compound & space group & method & remark & result & lab value \\
\hline
silver indium diselenide & R-3m, no. 166 & SevenNet-l3i5 (machine-learned potential) & - & formation energy -0.3 eV per atom & AgInSe2 (I-42d): formation enthalpy = -241.8 kJ/mol \\
MoMnIr$_6$ & P-6m2, no. 187 & r2SCAN & not the ground state & volume 14 Å³ per atom & - \\